| Crystal | Space group | Case | Method | Remark | Result | measured |
|---|---|---|---|---|---|---|
| SrRhZn | Imma | - | r2SCAN | - | cell length a 5.490 Å; b 5.812 Å; lattice parameter c 7.383 Å; ρ 7.216 g cm⁻³; average nearest-neighbor distance 2.833 Å | - |
| ZrTaV2Ge2 | #99 | - | r2SCAN | - | cell length a 3.644 Å; lattice parameter c 7.203 Å; ρ 9.019 g cm⁻³; average nearest-neighbor distance 2.613 Å; average bond length from Zr to its 5 closest atoms 2.712 Å | - |
| AlPS3Se | #1 | under biaxial strain of +1.6% in the (001) plane | r2SCAN | - | cell length a 5.731 Å; b 5.838 Å; lattice parameter c 5.899 Å; ρ 2.668 g cm⁻³; average nearest-neighbor distance 2.120 Å; shortest Al nearest-neighbour distance 2.277 Å | - |
| Ti2Co3NiAl6 | #107 | at 6 GPa | r2SCAN | - | cell length a 3.933 Å; lattice parameter c 19.34 Å; ρ 5.477 g cm⁻³; average nearest-neighbor distance 2.483 Å; shortest Co nearest-neighbour distance 2.419 Å; d_max from Co to its first coordination shell 2.440 Å | - |
| BaMg2O3 | #71 | at 8 GPa | r2SCAN | - | cell length a 3.526 Å; b 4.092 Å; lattice parameter c 10.32 Å; ρ 5.216 g cm⁻³; average nearest-neighbor distance 2.106 Å; shortest Mg nearest-neighbour distance 1.974 Å | - |
| Sc6N3S2O | C2/m | - | r2SCAN | - | cell length a 5.760 Å; b 9.955 Å; lattice parameter c 5.896 Å; ρ 4.066 g cm⁻³; average nearest-neighbor distance 2.282 Å; conventional-cell β 108.8 ° | - |
| 4Ha-TaSe2 | - | - | r2SCAN+D3(BJ) | - | cell length a 3.448 Å; lattice parameter c 25.69 Å; ρ 8.511 g cm⁻³; average nearest-neighbor distance 2.591 Å; shortest Se nearest-neighbour distance 2.589 Å; d_max from Se to its first coordination shell 2.594 Å | a = 3.43 Å (4Ha), density 8.665 g/cm³ (4Ha) |
| Ni2CuAl | #123 | - | r2SCAN | - | cell length a 3.667 Å; lattice parameter c 3.332 Å; ρ 7.704 g cm⁻³; average nearest-neighbor distance 2.477 Å; shortest interatomic distance involving Ni 2.477 Å | - |
| CaMg7O8 | P3m1 | - | PBEsol | doubtful | cell length a 6.755 Å; lattice parameter c 5.031 Å | - |
| SiGe | P3m1 | at 6 GPa | HSE06 | - | cell length a 3.839 Å; lattice parameter c 15.74 Å; ρ 4.161 g cm⁻³; average nearest-neighbor distance 2.353 Å; shortest Ge nearest-neighbour distance 2.352 Å; d_max from Ge to its first coordination shell 2.368 Å | - |
| BaPdTe | #63 | - | r2SCAN | - | cell length a 4.727 Å; b 8.185 Å; lattice parameter c 9.127 Å; ρ 6.986 g cm⁻³; average nearest-neighbor distance 3.004 Å; average bond length from Te to its 3 closest atoms 2.729 Å | - |
| MnAl | Pm-3m | +1% biaxial strain in the (111) plane | r2SCAN | - | cell length a 3.055 Å; ρ 4.773 g cm⁻³; average nearest-neighbor distance 2.624 Å; shortest Al nearest-neighbour distance 2.624 Å; d_max from Al to its first coordination shell 2.653 Å; strain component in the direction normal to (111) -0.214 % | unstrained MnAl (CsCl type, Pm-3m): a = 2.98 Å; unstrained MnAl (τ (L1_0), P4/mmm): density 5.2 g/cm³ |
| GeS2 | I-42d | -2.4% uniaxial strain along [110] | r2SCAN | - | cell length a 5.578 Å; lattice parameter c 9.178 Å; ρ 3.181 g cm⁻³; average nearest-neighbor distance 2.226 Å; shortest Ge nearest-neighbour distance 2.226 Å; d_max from Ge to its first coordination shell 2.227 Å | unstrained GeS2 (II, I-42d): a = 5.48, c = 9.14 Å; unstrained GeS2 (phase not stated): density 2.94 g/cm³ (287 K) |
| MgLaIrGe2 | #119 | - | r2SCAN | - | cell length a 4.202 Å; lattice parameter c 11.14 Å; ρ 8.454 g cm⁻³; average nearest-neighbor distance 2.710 Å | - |
| SiBr2Cl | #12 | at 1.5 GPa | HSE06+D3 | - | cell length a 6.202 Å; b 11.14 Å; lattice parameter c 7.112 Å; ρ 3.125 g cm⁻³; average nearest-neighbor distance 2.107 Å; shortest Cl nearest-neighbour distance 2.027 Å | - |
| SbO2At | #63 | - | r2SCAN+D3(BJ) | - | cell length a 3.827 Å; b 21.12 Å; lattice parameter c 3.993 Å; ρ 7.485 g cm⁻³; average nearest-neighbor distance 2.294 Å; shortest Sb nearest-neighbour distance 1.943 Å | - |
| Mg5ZnTe6 | #162 | +1% [0001] uniaxial strain | HSE06 | - | cell length a 7.229 Å; lattice parameter c 6.857 Å; ρ 5.096 g cm⁻³; average nearest-neighbor distance 2.941 Å; shortest Zn nearest-neighbour distance 2.924 Å; d_max from Zn to its first coordination shell 2.924 Å | - |
| t-HfO2 | - | - | r2SCAN | - | cell length a 3.577 Å; lattice parameter c 5.203 Å; ρ 10.50 g cm⁻³; average nearest-neighbor distance 2.059 Å; average bond length from Hf to its 4 closest atoms 2.059 Å | HfO2 (tetragonal, P42/nmc): density 10.1 g/cm³ |
| CsYHgBr6 | P312 | - | r2SCAN | - | cell length a 7.281 Å; lattice parameter c 8.153 Å; ρ 4.001 g cm⁻³; average nearest-neighbor distance 2.904 Å; shortest Y nearest-neighbour distance 2.808 Å; d_max from Y to its first coordination shell 2.808 Å | - |
| Zr2PdAl3 | R-3m | - | r2SCAN | - | cell length a 5.345 Å; lattice parameter c 12.62 Å; ρ 5.904 g cm⁻³; average nearest-neighbor distance 2.753 Å | - |
| NbW4Mo | C2/m | - | r2SCAN | - | cell length a 9.547 Å; b 4.508 Å; lattice parameter c 5.504 Å; ρ 15.84 g cm⁻³; average nearest-neighbor distance 2.747 Å; conventional-cell β 125.1 ° | - |
| BaAgSb | #109 | - | r2SCAN | - | cell length a 4.797 Å; lattice parameter c 16.75 Å; ρ 6.323 g cm⁻³; average nearest-neighbor distance 3.072 Å; average bond length from Ag to its 3 closest atoms 2.781 Å | - |
| RbCdClBr2 | P21/m | +0.75% biaxial strain in the (001) plane | r2SCAN | - | cell length a 8.737 Å; b 4.297 Å; lattice parameter c 8.913 Å; ρ 3.973 g cm⁻³; average nearest-neighbor distance 2.754 Å; shortest Br nearest-neighbour distance 2.773 Å | - |
| Ti3NbCN3 | P4mm | - | r2SCAN | - | cell length a 3.045 Å; lattice parameter c 8.610 Å; ρ 6.043 g cm⁻³; average nearest-neighbor distance 2.114 Å | - |